Computed values

[r2SCAN] ordered Al0.5In0.5O (space group #107): formation energy from the elements = -2.08 eV per atom
[HISS] ZrTe (space group #129), -1.2% biaxial strain parallel to (001): computed energy gap = 0.00 eV
[WC] AlGaBeSe4 (space group #82): average volume per atom = 22.1 Å³ per atom
[r2SCAN] BaPtAu4 (space group Cmmm): average volume per atom = 21.5 Å³ per atom
[PET-MAD-S 1.6 (machine-learned potential)] RbScIn2I6 (space group R3): average volume per atom = 45.9 Å³ per atom
[r2SCAN+D3(BJ)-ATM] InTlRb2O4 (space group #10), +1% biaxial strain parallel to (010): energy difference ΔE with respect to the unstrained lattice = 1.592 meV per atom, average of the two in-plane principal stresses (tension taken as positive) = 1.573 GPa
[PBEsol] Rh3PtAl4 (space group Pmmm), at 6 GPa (remark: without LO-TO splitting): top zone-centre optical mode = 351 cm^-1
[PBEsol] Ti2V3Mn (space group R-3m): B0 = 181 GPa
[PET-MAD-S 1.6+D3(BJ) (machine-learned potential)] AlFrO2 (space group #227): B0 = 113 GPa
[PBEsol] Rh3CuSc2Si4 (space group #21): B0 = 166 GPa
[HSE06] Fr2AsOCl4F (space group I4mm), -2.4% uniaxial strain along [001]: average volume per atom = 30.8 Å³ per atom
[SevenNet-l3i5 (machine-learned potential)] AlCu2Si (space group #225): frequency of the lowest Γ-point optical mode (negative values denote imaginary frequencies) = 94.38 cm^-1